Within r2SCAN+rVV10, LaPI [C2/m, monoclinic] is found to have a ⟨V_Bader⟩(La) of 23.2 Å³, a ⟨V_Bader⟩(P) of 29.3 Å³ and a ⟨V_Bader⟩(I) of 52.6 Å³.

Pd4Sr3As4 [Immm, orthorhombic] was studied in r²SCAN, where its ⟨V_Bader⟩(Sr) equals 18.6 Å³, its ⟨V_Bader⟩(Pd) equals 22.1 Å³ and its ⟨V_Bader⟩(As) equals 23.9 Å³.

Within r²SCAN, Au4Mg [I4/m, tetragonal] is found to have a ⟨V_Bader⟩(Mg) of 5.6 Å³ and a ⟨V_Bader⟩(Au) of 20.3 Å³.

WBiO4 [Cmcm, orthorhombic] was studied in r2SCAN+U, where its ⟨V_Bader⟩(Bi) equals 19.4 Å³, its ⟨V_Bader⟩(W) equals 9.7 Å³ and its ⟨V_Bader⟩(O) equals 13.3 Å³.

Within r2SCAN+U+rVV10, Mn2NiTl2O6 [R-3, rhombohedral] is found to have a ⟨V_Bader⟩(Tl) of 30.3 Å³, a ⟨V_Bader⟩(Ni) of 8.0 Å³, a ⟨V_Bader⟩(Mn) of 6.7 Å³ and a ⟨V_Bader⟩(O) of 12.8 Å³.

CrBiO4Cl [C2/m, monoclinic] was studied in r²SCAN, where its ⟨V_Bader⟩(Bi) equals 17.3 Å³, its ⟨V_Bader⟩(Cr) equals 7.2 Å³, its ⟨V_Bader⟩(Cl) equals 29.2 Å³ and its ⟨V_Bader⟩(O) equals 16.1 Å³.

Within r²SCAN, Sn2Ga3Fe5 [Cmcm, orthorhombic] is found to have a ⟨V_Bader⟩(Fe) of 13.0 Å³, a ⟨V_Bader⟩(Ga) of 16.1 Å³ and a ⟨V_Bader⟩(Sn) of 20.1 Å³.

Cr32N3 [P2/m] was studied in r²SCAN, where its ⟨V_Bader⟩(Cr) equals 12.7 Å³ and its ⟨V_Bader⟩(N) equals 9.1 Å³.

NiZnF5 [C2/c, monoclinic] was studied in r2SCAN+U, where its ⟨V_Bader⟩(Zn) equals 8.6 Å³, its ⟨V_Bader⟩(Ni) equals 7.2 Å³ and its ⟨V_Bader⟩(F) equals 13.1 Å³.

Within r²SCAN, Zr4Co3Zn [Pmm2] is found to have a ⟨V_Bader⟩(Zr) of 15.2 Å³, a ⟨V_Bader⟩(Co) of 18.8 Å³ and a ⟨V_Bader⟩(Zn) of 18.9 Å³.

Within r2SCAN+rVV10, ordered LiInTe1.5S0.5 [C2, monoclinic] is found to have a ⟨V_Bader⟩(Li) of 4.0 Å³, a ⟨V_Bader⟩(In) of 23.1 Å³, a ⟨V_Bader⟩(Te) of 49.1 Å³ and a ⟨V_Bader⟩(S) of 37.2 Å³.

Cr6US8 [R-3] was studied in r²SCAN, where its ⟨V_Bader⟩(Cr) equals 10.7 Å³, its ⟨V_Bader⟩(U) equals 22.3 Å³ and its ⟨V_Bader⟩(S) equals 23.3 Å³.

Zn3Mn4Ti2C3 [C2/c, monoclinic] was studied in r²SCAN, where its ⟨V_Bader⟩(Ti) equals 10.1 Å³, its ⟨V_Bader⟩(Mn) equals 10.6 Å³, its ⟨V_Bader⟩(Zn) equals 16.6 Å³ and its ⟨V_Bader⟩(C) equals 10.7 Å³.

Al2PdNi3Ti2 [P-4m2, tetragonal] was studied in r²SCAN, where its ⟨V_Bader⟩(Ti) equals 9.5 Å³, its ⟨V_Bader⟩(Ni) equals 16.6 Å³, its ⟨V_Bader⟩(Pd) equals 21.1 Å³ and its ⟨V_Bader⟩(Al) equals 7.6 Å³.

Within r²SCAN, Cu2Pd2As [C2/c, monoclinic] is found to have a ⟨V_Bader⟩(Pd) of 16.0 Å³, a ⟨V_Bader⟩(Cu) of 11.2 Å³ and a ⟨V_Bader⟩(As) of 14.9 Å³.

Within r²SCAN, Ga6Pt7Sc4 [Im-3m, cubic] is found to have a ⟨V_Bader⟩(Sc) of 10.6 Å³, a ⟨V_Bader⟩(Pt) of 21.7 Å³ and a ⟨V_Bader⟩(Ga) of 14.1 Å³.